| formula | symmetry | case | method | remark | DOS near EF (about ±0.4 eV) [states/eV per atom] |
|---|---|---|---|---|---|
| Zr27O49 | P3m1 | +1.6% biaxial strain in the (11-20) plane, other dimensions held | PBEsol | doubtful: this method may have relaxed the cell to another structure than the given one | 0.212 |